DFT results

## indium gallium aluminum oxide InGaAl2O6 in R3, no. 146, Sc-on-Ga substitution (Sc_Ga), 1 out of 4
DFT-PBE results
substitution energy: -4.0 eV

## Ga2 N1 P1 in P3m1, no. 156, Te-on-P substitution (Te_P), 1 out of 9
PBEsol+D3(BJ) results
remark: doubtful: it includes the strain energy of another functional's geometry
substitution energy: 1.3 eV

## 3R-CuInO2, Sc-on-In substitution (Sc_In), 1 out of 7
DFT-PBEsol results
substitution energy: -4.7 eV

## Y-Ru-Al compound YRu3Al2 in P6/mmm, no. 191, Sb-on-Al substitution (Sb_Al), 1 out of 12
DFT-PBEsol results
substitution energy: 0.4 eV

## Zr2Si in I4/mcm, Ga substituting for Si, 1 in 8
PET-OMAD-S (machine-learned potential) results
substitution energy: 1.0 eV

## gallium aluminum oxide GaAlO3 in R32, no. 155, Pb-on-Al substitution (Pb_Al), 1 out of 8
PBE+D3(BJ) results
remark: doubtful: it includes the strain energy of another functional's geometry
substitution energy: 7.4 eV

## aluminum carbide Al4C3 in C2/m, no. 12, Zn-on-Al substitution (Zn_Al) (site 1 of 2), +1.2% biaxial strain in the (11-20) plane, 1/16 doping
PBE+D3 results
remark: doubtful: it includes the strain energy of another functional's geometry
substitution energy: 2.5 eV

## trigonal Cs3Sb2Br9, Pb-on-Sb substitution (Pb_Sb), 1 out of 4
PBE+D3(BJ) results
remark: doubtful: it includes the strain energy of another functional's geometry
substitution energy: 0.1 eV

## sodium chromium selenide NaCrSe2 in R-3m, no. 166, Ti-on-Cr substitution (Ti_Cr), 1 out of 7
TPSS results
remark: doubtful: it includes the strain energy of another functional's geometry
substitution energy: -1.2 eV

## Nb, substitutional Ti (Ti_Nb), 1 out of 32
DFT-PBE results
substitution energy: 0.1 eV

## scandium gallium nitride Sc2GaN3 in Immm, no. 71, O-on-N substitution (O_N) (site 1 of 2), 1 out of 15
DFT-PBEsol results
substitution energy: -2.6 eV

## t-ZrO2, P-on-O substitution (P_O), 1 out of 16
RPBE results
remark: doubtful: it includes the strain energy of another functional's geometry
substitution energy: 8.1 eV

## Hf3ZrN4 in Pm-3m, Ti substituting for Zr, 1 in 4
SevenNet-0 (machine-learned potential) results
substitution energy: -0.3 eV

## ordered Ge0.5Si0.5O2 in I4_1md, no. 109, Sb-on-Ge substitution (Sb_Ge), 1 out of 6
DFT-PBEsol results
remark: doubtful
substitution energy: 3.6 eV

## MgTa2O6 in P42/mnm, Nb substituting for Ta, 1 in 8
DFT-PBE results
substitution energy: 0.6 eV

## TiSnS2Se2 in P3m1, In substituting for Sn, 1 in 4
PET-OMat-S (machine-learned potential) results
remark: doubtful: it includes the strain energy of another functional's geometry
substitution energy: 0.5 eV

## Cd1 Se1 Te1 Zn1 in R3m, no. 160, Sb-on-Zn substitution (Sb_Zn), 1 out of 7
DFT-PBEsol results
remark: doubtful
substitution energy: 2.6 eV

## As1 Ga3 P2 in P3m1, no. 156, Si-on-P substitution (Si_P) (site 2 of 2), 1 out of 8
MS2 results
substitution energy: 2.0 eV

## tin silicide SnSi5 in P3m1, no. 156, In-on-Sn substitution (In_Sn), 1 out of 4
DFT (LDA) results
remark: doubtful: it includes the strain energy of another functional's geometry
substitution energy: 0.3 eV

## ordered WGe0.8Si1.2 in P1, no. 1, As-on-Ge substitution (As_Ge) (site 4 of 4), 1 out of 8
DFT-PBEsol results
substitution energy: 0.4 eV

## yttrium gold germanide YAuGe in Cmc2_1, no. 36, Lu-on-Y substitution (Lu_Y), 1 out of 8
DFT-PBE results
substitution energy: 0.3 eV

## Ge1 Si1 W1 in Pmmn, no. 59, Al-on-Ge substitution (Al_Ge), 1 out of 8
PET-OMAD-S (machine-learned potential) results
substitution energy: -0.5 eV

## fluorite-type CoSi2 in Fm-3m, no. 225, Ga-on-Si substitution (Ga_Si), 1 out of 16
revPBE results
remark: doubtful: it includes the strain energy of another functional's geometry
substitution energy: 0.7 eV

## RuCoAl2 in Fm-3m, Cu substituting for Ru, 1 in 8
PET-OMat-S (machine-learned potential) results
substitution energy: 0.6 eV